DFT results

crystal; space group; method; inverse range of the screening [Å⁻¹]
Cd3ZnO4; R32; a fit to the RPA's screening (on r²SCAN's bands); 1.19
MoSeS; P-3m1; a fit to the RPA's screening (on r²SCAN's bands); 1.35
CaBAsO5; C2/c; a fit to the RPA's screening (on r²SCAN's bands); 1.49
Hg3Cd4Se4S3; I-4m2; a fit to the RPA's screening (on r²SCAN's bands); 1.17
MgTa2O6; P-31m; a fit to the RPA's screening (on r²SCAN's bands); 1.42
GaZn2CuTe4; I-42m; a fit to the RPA's screening (on r²SCAN's bands); 1.18
Sn2HfY2Pb6Te13; P-1; a fit to the RPA's screening (on r²SCAN's bands); 1.14
MgPdWO6; P312; a fit to the RPA's screening (on r²SCAN's bands); 1.40
hexagonal CdTe; -; a fit to the RPA's screening (on r²SCAN's bands); 1.13
NaCl-type SrO; -; a fit to the RPA's screening (on r²SCAN's bands); 1.39
Zn5P2Se2; P-4m2; a fit to the RPA's screening (on r²SCAN's bands); 1.24
WAlInO6; P321; a fit to the RPA's screening (on r²SCAN's bands); 1.42
KBaZrTaO6; F-43m; a fit to the RPA's screening (on r²SCAN's bands); 1.41
Ta3InCdHgTl2O14; C2/m; a fit to the RPA's screening (on r²SCAN's bands); 1.37
Nb2Tl3K8O6F9; I4/mmm; a fit to the RPA's screening (on r²SCAN's bands); 1.28
MoLaB4; Pbam; a fit to the RPA's screening (on r²SCAN's bands); 1.46
spinel CdY2Se4; -; a fit to the RPA's screening (on r²SCAN's bands); 1.20
Al2Ir4Nb3Sb3; P-43m; a fit to the RPA's screening (on r²SCAN's bands); 1.39
LiBS2; I-42d; a fit to the RPA's screening (on r²SCAN's bands); 1.31
Pd3CuCsSe4; P3m1; a fit to the RPA's screening (on r²SCAN's bands); 1.13
GaTlO3; Pnma; a fit to the RPA's screening (on r²SCAN's bands); 1.43
Al2GaBeGeN5; C222_1; a fit to the RPA's screening (on r²SCAN's bands); 1.42
CO2 phase I; -; a fit to the RPA's screening (on r²SCAN's bands); 1.41
GeOF2; Pnma; a fit to the RPA's screening (on r²SCAN's bands); 1.45